Calculated properties

optB88-vdW//rev-vdW-DF2 run on decomposition of the SiCl adsorbate to Cl and Si adatoms on molybdenum (111) (remark: the same calculation in rev-vdW-DF2 missed its lab check; no saddle was found on the path) finished: proposed-path barrier height above the adsorbed initial state = 0.00 eV
RPBE//rev-vdW-DF2 run on reaction Ru(CH3C(O)CHC(CH2)O)(acac)(CO)2* → Ru(acac)(CO)2* + CH3C(O)CHC(CH2)O* on Ru(0001) precovered with 15.7 Si per nm², 1.59 nm² cell, acac: acetylacetonate (remark: an adsorbed state may be short-lived; the search may have missed a lower arrangement of the layer; the barrier may be far too high, as the top wasn't joined to the reactant; no saddle, as the path falls straight to the products; further bonds break past the saddle) finished: proposed-path barrier height above the adsorbed initial state = 0.93 eV
optB88-vdW//rev-vdW-DF2 run on Al(CH₃)₂F(a) → Al(CH₃)F(a) + CH₃(a) on the tungsten (110) surface (remark: the same calculation in rev-vdW-DF2 missed its lab check; a bond is so stretched that an adsorbate may be little more than its pieces; no saddle, as the path falls straight to the products; the top lies below the separated reactants or products) finished: proposed-path barrier height above the adsorbed initial state = -0.15 eV
r2SCAN+rVV10//rev-vdW-DF2 run on fragmentation of surface-bound Co(CH₃NC(CH₂)NCH₃) into adsorbed atomic cobalt and adsorbed CH₃NC(CH₂)NCH₃ on the silicon-terminated CoSi₂(111) facet (remark: the same calculation in rev-vdW-DF2 missed its lab check; no saddle was found on the path) finished: proposed-path barrier height above the adsorbed initial state = 0.06 eV
RPBE//rev-vdW-DF2 run on dissociation of adsorbed Mo(CO)₃ into adsorbed Mo(CO)₂ and CO on Si-terminated hexagonal MoSi₂(101̄1) (remark: no saddle, and the path may rise further; the top lies below the separated reactants or products) finished: proposed-path barrier height above the adsorbed initial state = 0.46 eV
rev-vdW-DF2 run on elementary step SiH₃* + * → SiH₂* + H* on Ir(111) (remark: this method missed its lab check; no saddle was found on the path) finished: proposed-path barrier height above the adsorbed initial state = 0.00 eV
RPBE//rev-vdW-DF2 run on elementary step Al(CH₃CH(CH₂)CH₃)2Br* → Al(CH₃CH(CH₂)CH₃)2* + Br* over the Al–Sc-terminated (111) surface of Al₃Sc (remark: no saddle, as the path falls straight to the products) finished: proposed-path barrier height above the adsorbed initial state = 0.01 eV, highest energy on the proposed pathway, relative to the vapour-phase reactant = -0.29 eV
RPBE//rev-vdW-DF2 run on reaction SiH2I2* → SiHI2* + H* on Si-terminated ZrSi2(021) (axes c < a < b) (remark: no saddle, as the path falls straight to the products; further bonds break past the saddle; the reactant is unbound in this method, so this means little) finished: proposed-path barrier height above the adsorbed initial state = 0.03 eV
r2SCAN+rVV10//rev-vdW-DF2 run on reaction Ni(CH3N(CH3)CH2C(CH3)O)* → Ni* + CH3N(CH3)CH2C(CH3)O* on Ni-terminated δ-Ni2Si(100) (axes b < a < c) (remark: the same calculation in rev-vdW-DF2 missed its lab check; no saddle, as the path falls straight to the products) finished: proposed-path barrier height above the adsorbed initial state = 0.49 eV
r2SCAN+rVV10//rev-vdW-DF2 run on elementary step SiHCl₃* + * → SiCl₃* + H* on Rh(111) (remark: the same calculation in rev-vdW-DF2 missed its lab check; it probably has a faster way to split; no saddle, as the path falls straight to the products; the slab's lower magnetic state isn't used) finished: proposed-path barrier height above the adsorbed initial state = 0.15 eV, highest energy on the proposed pathway, relative to the vapour-phase reactant = -0.62 eV
optB88-vdW//rev-vdW-DF2 run on dissociation of adsorbed SiF₂ into adsorbed SiF and F on the Ni/Si-terminated NiSi(111) surface (remark: the same calculation in rev-vdW-DF2 missed its lab check; the surface itself rearranges; no saddle, as the path falls straight to the products) finished: proposed-path barrier height above the adsorbed initial state = 0.48 eV, highest energy on the proposed pathway, relative to the vapour-phase reactant = -1.60 eV
rev-vdW-DF2 run on Ru(CH₃)Cl(CO)₃* → RuCl(CO)₃* + CH₃* on Al-terminated RuAl(100) (remark: this method missed its lab check; no saddle, as the path falls straight to the products) finished: proposed-path barrier height above the adsorbed initial state = 0.28 eV
RPBE//rev-vdW-DF2 run on the reaction Al(C2H5)Cl* → Al(C2H5)* + Cl* on Al/Ni-terminated NiAl(110) (remark: no saddle was found on the path) finished: proposed-path barrier height above the adsorbed initial state = 0.47 eV
RPBE//rev-vdW-DF2 run on dissociation of adsorbed Ti(NH)I₂ into adsorbed Ti(NH)I and I on the N/Ti-terminated TiN(100) surface (remark: no saddle was found on the path) finished: proposed-path barrier height above the adsorbed initial state = 0.80 eV
optB88-vdW//rev-vdW-DF2 run on dissociation of Co(CH₃NC(CH₃)NCH₂)(Me-amd)* into Co(Me-amd)* and CH₃NC(CH₃)NCH₂* on Co/Si-terminated CoSi(100), Me-amd: N,N'-dimethylacetamidinate (remark: the same calculation in rev-vdW-DF2 missed its lab check; no saddle, and the path may rise further) finished: proposed-path barrier height above the adsorbed initial state = 0.37 eV
RPBE//rev-vdW-DF2 run on dissociation of adsorbed PF₃ into adsorbed PF₂ and F on the Al/Ir-terminated IrAl(110) surface (remark: no saddle, as the path falls straight to the products) finished: proposed-path barrier height above the adsorbed initial state = 0.49 eV, highest energy on the proposed pathway, relative to the vapour-phase reactant = -0.94 eV
optB88-vdW//rev-vdW-DF2 run on the reaction SiI2OH* → SiI2* + OH* on Si-terminated tetragonal WSi2(112) (remark: the same calculation in rev-vdW-DF2 missed its lab check; no saddle, as the path falls straight to the products; the top lies below the separated reactants or products) finished: proposed-path barrier height above the adsorbed initial state = -0.02 eV
RPBE//rev-vdW-DF2 run on AlClI₂(ads) → AlClI(ads) + I(ads) on Al-terminated γ-TiAl(110) (remark: no saddle was found on the path) finished: proposed-path barrier height above the adsorbed initial state = 0.04 eV, highest energy on the proposed pathway, relative to the vapour-phase reactant = -1.26 eV